| Formula | Space group | System | Theory | Displacement of the In atom from the lattice site (charge +1) [Å] |
|---|---|---|---|---|
| HfZrO4 | Cmmm | In on Zr's site | HSE06 | 0.19 |